Computed values

formula & space group & system & theory & remark & result \\
\hline
Ta(110) surface carrying 26.1 adsorbed oxygen atoms per nm², with no termination before adsorption & - & lateral cell area of 0.92 nm² & r2SCAN+rVV10 & a rebuilt layer, which a real surface needn't reach & mean Bader charge (added O bonded to 4 Ta, with at least one of those over 0.6 Å above it) -1.31 e; mean O-Ta bond length (added O bonded to 4 Ta, with at least one of those over 0.6 Å above it) 2.131 Å \\
β-Si3N4 & P63/m & vacancy of N next to interstitial H, on the N site with 3 Si neighbours at a mean 1.73 Å, net spin 0 μB at charge 0 and 1 μB at charge -1, in a metastable form at charge -1 & r²SCAN & one charge is never the lowest (negative U) & mass-weighted displacement ΔQ between the charge states (0/-1) 1.72 amu^½ Å; largest displacement of an atom between the charge states (0/-1) 0.22 Å \\
α-cristobalite SiO2(101) surface with 4.9 single silanol groups per nm² & - & gain peak (mostly the O-H stretch of OH bonded to Si) in the infrared difference spectrum (after less before, reacting groups only, field normal to the surface, 20 cm-1 line width) of the step Mo(CO)6 → Mo(CO)5* + CO, lateral cell size 1.6 nm² & r2SCAN+rVV10 & such values missed their lab check in r2SCAN+rVV10; the product may have lower forms & harmonic wavenumber 3847 cm-1 \\
θ-alumina & C2/m, No. 12 & hydrogen–hydrogen complex (H_i–H_i), charge -1, spin 1/2, about C1 symmetry, nucleus: H with 1 O at 1.50 Å, part of the defect and with the most spin & PBEsol on HSE06 geometries & this charge is never the stable one & isotropic ¹H hyperfine coupling a 759 MHz; axial ¹H hyperfine coupling b (A∥ = a + 2b) 9.18 MHz; net spin on the atom (in its Voronoi cell) 0.478 electrons \\
slab model of the orthorhombic Pca21 Hf0.5Zr0.5O2 (100) surface (free-standing, 6 cation layers) & - & polarization along c, layer-ordered Hf/Zr, 1×2 surface cell, clean faces, 2 Dy on Hf sites and 1 O vacancy per 51 Å², dopants in the second cation layer on the side whose vacuum level was lower in the undoped film & one-shot HSE06 on r2SCAN+rVV10 orbitals and geometries & not checked against measurements; the doped film is only metastable; the k-mesh can miss a band edge; 4f levels left out & ionisation energy (face with the higher vacuum level before doping) 8.36 eV; ionisation energy (face with the lower vacuum level before doping) 7.79 eV; electron affinity (face with the higher vacuum level before doping) 3.47 eV; electron affinity (face with the lower vacuum level before doping) 2.90 eV; calculated band gap (counting any surface states) 4.89 eV \\
F impurity at the hcp Ru (10-13)[1-210] symmetric tilt GB & - & solute coverage 1.5 atoms/nm² & RPBE & the same calculation in r2SCAN missed its lab check & segregation energy from its most stable site in bulk Ru (negative if bound) (most stable site) -1.46 eV \\
polar orthorhombic (Pca21) Hf0.5Zr0.5O2 with Mg on 6.25% of the cation sites and W on 6.25% of the cation sites & - & stress-free, one quasi-random Hf14Zr14Mg2W2O64 cell & HSE06 on r2SCAN+rVV10 geometries & not checked against measurements & calculated band gap (counting any defect levels) 3.98 eV \\
wurtzite GaN & P63mc & Be on Ga's site next to Zn on Ga's site, charge -1, spin 1/2, about C1 symmetry, nucleus: Ga with 4 N at 1.95 to 1.97 Å, 4.59 Å from the atom with the most spin & PBEsol on HSE06 geometries & the isotropic part lacks core polarization & isotropic ⁶⁹Ga hyperfine coupling a 1.97 MHz; axial ⁶⁹Ga hyperfine coupling b (A∥ = a + 2b) 4.60 MHz \\
combined attack of H3PO4(aq) and H3O⁺(aq) that cleaves the Si–N bond in silicon nitride modeled as the cluster Si(NH2)2F-N(SiH3)2 & - & with 3 extra water molecules treated explicitly, 1 mol L⁻¹ preassembled etchant, via an associative pathway & ωB97M-V/C-PCM//B3LYP-D4 & this method missed its lab check & Gibbs energy of the fifth transition state relative to the separated reactants (2 H transfers, 25 °C) -47.7 kJ/mol; Gibbs energy of the fifth intermediate relative to the separated reactants (adduct, 25 °C) -92.9 kJ/mol; Gibbs energy of the sixth transition state relative to the separated reactants (Si-N breaks, 25 °C) -68.3 kJ/mol; Gibbs energy of the product complex relative to the separated reactants (25 °C) -85.7 kJ/mol \\
individual P atom on a defect-free, free-standing trigonal prismatic (1H) WS2 monolayer & - & - & r2SCAN+rVV10 & r2SCAN+rVV10 missed the one such barrier measured & energy relative to the free atom (at the transition state for passing through) 3.39 eV \\
amorphous In-Ga-Zn oxide (In:Ga:Zn = 5:1:6) & - & O atom (bonded to 3 In and 1 Zn; 2.89 Å from the defect) at interstitial H (charge +1; as a hydroxyl; nearest metals In at 2.6 Å, Zn at 2.7 Å, In at 2.8 Å, In at 2.8 Å and Ga at 2.9 Å) & r²SCAN & not checked against measurements; a learned potential made the glass; without the cell's charged background, about 0.2 eV higher per unit of positive charge; with the core hole its sign may differ & initial-state O 1s binding-energy shift (relative to its element's mean in the defect-free film) 0.10 eV; initial-state O 1s binding-energy shift (relative to the same atom without the defect) 0.02 eV \\
gaseous Mo(NH2NH)CpCl2 & - & - & ωB97M-V//ωB97X-D3(BJ) & - & ground-state spin multiplicity 3 \\
B1 magnesium oxide & - & V_O, defect charge of +2 & PBEsol (partly with r2SCAN force constants) + T-matrix & not checked against measurements; the defect's scattering is probably a little low; a charged defect's resonance can depend on the cell's size; a lower structure may have been missed; this charge state may not be the stable one & lowest resonant phonon-scattering frequency (sharp or broad, from the scattering phase shifts) 9.6 THz \\
cubic indium oxide & - & substitutional barium on the indium site, 1 × 10²⁰ cm⁻³ defects in the -1 charge state on S6 indium sites, excluding phonon scattering by free carriers & PBEsol (partly with r2SCAN force constants) + T-matrix and Boltzmann transport & the same calculation in r2SCAN missed its lab check on dopants that give free carriers; the defect's scattering is probably a little low; rough, as an atom is too loosely held to be harmonic & lattice thermal conductivity at 200 K 13.5 W/(m K); lattice thermal conductivity at 400 K 7.08 W/(m K); lattice thermal conductivity at 600 K 5.04 W/(m K) \\
amorphous In-Ga oxide (In:Ga = 3:1) & - & O atom (neighbours Ga at 1.85 Å (which has 4 O), Ga at 1.88 Å (5 O), In at 2.30 Å (6 O), In at 2.44 Å (6 O)), defect-free, quenched sample 8, 1 eV broadening, energy scale calibrated to ZnO's measured peak & r2SCAN with a full core hole & such values missed their lab check; a learned potential made the glass & onset of the O K-edge absorption (where the cross-section reaches 0.25 Mb) 532.66 eV; centroid of the O K-edge absorption (over 528 to 548 eV) 538.91 eV; peak energy of the O K-edge absorption (1st of 4 peaks) 534.3 eV; peak energy of the O K-edge absorption (2nd of 4 peaks) 538.2 eV; peak energy of the O K-edge absorption (3rd of 4 peaks) 540.4 eV; peak energy of the O K-edge absorption (4th of 4 peaks) 545.7 eV \\
o-hafnium oxide & Pca21, No. 29 & tantalum–zirconium complex (Ta_Hf–Zr_Hf), charge -1, spin 1, about C1 symmetry, nucleus: Zr with 7 O at 2.06 to 2.32 Å, part of the defect, 3.34 Å from the atom with the most spin & DD-PBE0 on HSE06 geometries & hardly checked against measurements for such a metal; the electron may be partly the host's own; the isotropic part lacks core polarization & axial ⁹¹Zr hyperfine coupling b (A∥ = a + 2b) -0.69 MHz \\